r²SCAN+D3(BJ) gives a neutral Te antisite on the Se site (site 2 of 3) in In2Ga2Se3Te in Cm (48-atom cell, from the pure elements) a formation energy of 0.65 eV. DFT (r2SCAN) predicts that a Nb substitutional on Al in B2 PdAl (1 in 16) has an a-axis lattice constant of 3.067 Å, an avg. dopant–NN distance (8 neighbors) of 2.698 Å and a relative change in volume per atom of 1.545 %.